NaRh4Ga2Bi2 (P4/mmm) by DFT-r2SCAN → shear modulus μ 23 GPa, Young's modulus E 61 GPa